Computed values

GGA-PBEsol predicts that NbO5Ta (C2/m, no. 12) (C2/m order with 100% unlike pairs) (remark: doubtful: it includes the strain energy of another functional's geometry) has a configurational energy relative to the ordered C2/m structure containing 0% unlike pairs of 1.258 meV atom⁻¹.